Computed values

When schiavinatoite (BNbO₄) is calculated with DFT-r2SCAN, the bulk elastic modulus is 279 GPa.
When GdNiGe (Pnma) is calculated with DFT-r2SCAN, the bulk elastic modulus is 105 GPa.